Simulation summary

Compound	Space group	Case	Method	Remark	Result
hydroxylated α-Al2O3(0001) surface with 15.3 bridging OH groups per nm²	-	surface Al atom (bonded to 5 O, and to F of the adsorbate; 1.3 Å below the adsorbate-free surface's top heavy atom; one of 2 alike) beside reacted SnF4 (split into F3HOSn (with OH from the slab, on O) and F (on Al)), adsorbed at an areal density of 0.73/nm²	r2SCAN+rVV10	other products may be lower	d_min(Al–O) 1.86 Å; maximum bond distance r_max(Al–O) 1.89 Å; Al(surface)-F(adsorbate) bond distance 1.96 Å
(0001) face of beta-Si3N4 carrying 6.0 NH2 sites and 6.0 NH sites per nm²	-	band of the rock of NH2 bonded to Si (2 modes per cell) at the reacting site before the step N-H* + Si(nPr)Cl3 → N-Si(nPr)Cl2* + HCl, simulation cell of 1.5 nm²	r2SCAN+rVV10	such values missed their lab check in r2SCAN+rVV10; less sure, as it couples to atoms that were held	minimum harmonic wavenumber among the band's modes 850 1/cm; upper end of the band's harmonic frequency range 856 1/cm
the gas-phase silylation YCl3 + SiH4 → Y(SiH3)Cl2 + HCl	-	-	ωB97M-V//ωB97X-D3(BJ)	not checked against measurements; the saddle lies below the separated products	enthalpic barrier at 298 K from infinitely separated reactants along the singlet reaction path 165.2 kJ/mol
reaction NbCp(CO)4* + H* → Nb(CO)4* + CpH* on Si-terminated NbSi2(10-12)	-	-	rev-vdW-DF2	this method missed its lab check; the saddle is only one stage's, and another may be higher; the barrier may be far too high, as the path may not begin at the reactant's lowest pose; DFT didn't follow the whole path	activation barrier from reactants adsorbed at infinite separation 1.93 eV
rutile SnO2	P42/mnm	Ti on Sn's site, in its lowest form at each charge	DD-r2SCAN	the supercell may bias an open shell's anisotropy; not checked against measurements	∂E^f/∂ε_biax, (001) plane, tensile ε > 0, q = +1, E_F = VBM 41 meV/%; formation energy strain slope, uniaxial tension ∥ [100], q = +1, E_F − E_VBM = 0 8 meV/%
surface reaction Al(CH3)2Cl* + CuCl* ⟶ Al(CH3)2Cl2* + Cu* on the Al-terminated (001) slab of θ-phase CuAl2	-	-	RPBE//rev-vdW-DF2	further bonds break past the saddle	activation barrier from reactants adsorbed at infinite separation 0.73 eV
Pt(111) with adsorbed Pt(CH2CHCH2)	-	-	r2SCAN+rVV10//rev-vdW-DF2	the same calculation in rev-vdW-DF2 missed its lab check	E_form (ref. Pt(s), CH4(g), H2(g)) 2.55 eV
AbbA BccB stacking configuration of a parallel InSe bilayer	-	under a normal load of 1 GPa, stacking sequence read from the bottom, uppercase = anion	rev-vdW-DF2 with spin-orbit coupling	not checked against measurements	difference in mean electrostatic potential at the atomic sites (upper layer minus lower) -13.1 mV
CoSi2 (cobalt disilicide)	Fm-3m, no. 225	cleavage fracture on (100) planes, fluorite-type structure, with a stepped cut in a cell of 5.31 × 5.31 Å	RPBE on rescaled r2SCAN geometries	not checked against measurements; may be of another magnetic state	Griffith work of fracture after relaxation (both fracture surfaces together, lowest-energy structure identified by r2SCAN) 4.04 J/m²
4H-SiC (P63mc) with Al on 2.08% of the C sites (1.0×10²¹ cm⁻³)	-	periodic array of neutral dopants, site beside 4 Si (hexagonal), at the undoped r2SCAN lattice, site symmetry 3m, no spin-orbit coupling	r2SCAN meta-GGA	not checked against measurements; another form is close in energy, and other methods may prefer it; one dopant per cell can't show mixed charge states	host-band free-carrier density normalised to the dopant density 0.00
hydroxylated (-111) surface of monoclinic ZrO2, with 4.5 bridging OH groups per nm²	-	reaction C2H3O2* + H2O → AcOH + OH* at a full inhibitor layer of acetic acid (bound by AcOH + OH* → C2H3O2* + H2O; 4.5 per nm²), 1.33 nm² periodic slab, gas held at 10 Pa	transition-state theory on optB88-vdW//r2SCAN+rVV10	r2SCAN+rVV10 missed its lab check on layers' densities and losses; a higher saddle may lie on the way; the saddle may be that of another motion	activation energy for reaction out of the adsorbed state from the Arrhenius equation at 250 °C 1.37 eV; common logarithm of the forward reaction rate coefficient (per second, from the adsorbed state) at 250 °C -0.4; lg(k_rev/s⁻¹), T = 250 °C 11.5; log10 of the fraction of impinging molecules that react at 250 °C -8.6
reaction Ti(CH3NCH2)(N(CH3)2)3* → Ti(N(CH3)2)3* + CH3NCH2* on Si-terminated C49-TiSi2(021) (axes a < c < b)	-	-	rev-vdW-DF2	this method missed its lab check; the saddle has no imaginary mode on a rigid slab; the barrier may be too low, as DFT didn't follow the whole path	activation barrier relative to the adsorbed reactant 1.24 eV
the gas-phase reaction Ga(acac) → Ga + acac	-	acac: acetylacetonato	ωB97M(2)//PBE0-D3(BJ)	not checked against measurements	bond dissociation energy at 298 K (as an enthalpy) 423.2 kJ/mol
gas-phase dissociation GaH(NEtMe) → GaH + NEtMe	-	-	CCSD(T)//ωB97X-D3(BJ)	not checked against measurements	bond dissociation energy (BDE) at 0 K 1.67 eV
gaseous CuCp(NH3)⁺	-	doublet, cation of: ammine(cyclopentadienyl)copper	ωB97X-D3(BJ)	-	Hirshfeld partial charge on copper 0.51 e; Hirshfeld partial charge on the cyclopentadienyl (Cp) ligand 0.21 e; Hirshfeld charge on the NH3 ligand 0.28 e; Hirshfeld ρ_s(Cu) 0.29; total Hirshfeld spin population of the C5H5 fragment 0.70; NH3 Hirshfeld spin population 0.01
aqueous-phase scission of the silicon–tin bond in SiH2(OH)-SnH3 (a molecular model for SiGeSn) by the HF2⁻ ion	-	3 extra explicit H2O, [etchant] = 1 M, direct route, no adduct	LC-ωPBE-D3(BJ)/SMD//B3LYP-D4	this method missed its lab check; in ωB97M-V/SMD it lies below a neighboring minimum, so is no barrier from that side	ΔG(TS3, H transfer) vs. separated reactants at 25 °C 13.8 kJ/mol
neutral Ne atom interacting with a neutral Se atom in vacuum	-	ΔE = E_pair − ΣE_atom, lowest electronic state identified	scalar-relativistic MP2	not checked against measurements	interaction energy at a separation of 0.15 Å 11265.1 eV; interaction energy at a separation of 0.2 Å 6529.7 eV; interaction energy at a separation of 0.25 Å 4169.5 eV; interaction energy at a separation of 0.3 Å 2738.9 eV; interaction energy at a separation of 0.35 Å 1859.2 eV; interaction energy at a separation of 0.4 Å 1301.9 eV
amorphous 2:1:1 indium-gallium-zinc oxide	-	In atom (bonded to 5 O and 1 H; to 5 O without the defect; 1.96 Å from the defect) at interstitial H (charge -1; as H on metal; nearest metals Zn at 1.7 Å, In at 2.0 Å, Ga at 2.7 Å, In at 3.2 Å and In at 3.3 Å)	LAK on r2SCAN geometries	such values missed their lab check, which had only other elements; a learned potential made the glass; usually not the lowest form at this charge	¹¹⁵In quadrupole coupling C_Q (eQV_zz/h) -90 MHz
W(CO)6 on the fully Si–H terminated Si(111) surface	-	intact molecule, surface coverage 0.87 nm^-2	r2SCAN+rVV10	not checked against measurements	adsorption energy, defined as E(adsorbate/surface) − E(surface) − E(free adsorbate) -0.29 eV
Si–Si scission by aqueous N(CH3)4⁺/OH⁻ in Si(OH)3-SiH3 (Si cluster model)	-	3 more waters included explicitly, 1 mol dm⁻³ etchant with its components already associated, proceeds associatively	ωB97M-V/SMD//B3LYP-D4	this method missed its lab check	ΔG of the product complex vs. separated reactants (25 °C) -130.3 kJ/mol
InMo6S8 Chevrel phase	-	relaxed using the r2SCAN functional	r2SCAN + spin-orbit coupling	-	product of bulk resistivity and electron mean free path for current along a, with constant mean free path 51.2 ×10⁻¹⁶ Ω m²; (ρ₀λ)_c, constant mean free path 27.7 ×10⁻¹⁶ Ω m²; resistivity × mean free path (constant MFP, based on direction-averaged conductivity) 39.9 ×10⁻¹⁶ Ω m²
Zr5AlSb3	P63/mcm	r2SCAN structure	r2SCAN + spin-orbit coupling + Boltzmann transport with a constant mean free path	the same calculation in r2SCAN missed its lab check	Hall carrier concentration n_H at 295 K (from the magnitude of the mean R_H) 4.55 ×10²² cm⁻³; μ_H(295 K) per nm of mean free path 0.386 cm²/Vs
CoH(PF3)* dissociation into CoH* and PF3* on Co(0001)	-	-	rev-vdW-DF2	this method puts whole depositions too far uphill; a ligand is bound by another atom than usual	reaction energy for separately adsorbed reactants and products 0.05 eV
rutile TiO2 with 1 Ge for Ti in 8 formula units	-	(110) film clamped to the lattice of MoO2, space group Cm, the ideal rutile cell's axes a ≤ b, single domain at 0 K and fixed strain	r2SCAN+rVV10 with PBEsol's Born charges and ε∞	this method missed its lab check; for one orientation of the dopants; undoped rutile TiO2 comes out much too soft	lowest principal value of the static dielectric constant κ 37.1; intermediate principal static dielectric constant 59.0; largest principal component of the total (electronic + ionic) static dielectric tensor 69.8